Computed values

compound, symmetry, theory, result
monoclinic Ru2CoNi2, "C2/m, #12", LDA (VWN), density of states within about 0.4 eV of the Fermi level 1.354 states/eV per atom; spin polarisation near the Fermi level -30.25 %; largest spin moment on one atom 1.683 μB
Ta5VSn6, C2/m, GAM, density of states within about 0.4 eV of the Fermi level 0.605 states/eV per atom
orthorhombic CaCuGa3, "F222, #22", DFT (PBEsol), density of states within about 0.4 eV of the Fermi level 0.341 states/eV per atom; highest zone-centre vibration of the computed cell 253.3 cm⁻¹
orthorhombic PtSi2, "Pnnm, #58", vdW-DF3-opt2, density of states within about 0.4 eV of the Fermi level 0.342 states/eV per atom
orthorhombic CaCdCu4O6, "Pmm2, #25", SCAN, density of states within about 0.4 eV of the Fermi level 0.281 states/eV per atom
TaAgAl, Imma, HSEsol, density of states within about 0.4 eV of the Fermi level 0.387 states/eV per atom
orthorhombic Li3Rh6SiGe2, "Immm, #71", r²SCAN+rVV10, density of states within about 0.4 eV of the Fermi level 0.245 states/eV per atom; energy of mixing from LiRh2Ge and LiRh2Si in the Fm-3m structure 1.857 meV/atom
1T-titanium ditelluride, "P-3m1, #164", rVV10, density of states within about 0.4 eV of the Fermi level 0.577 states/eV per atom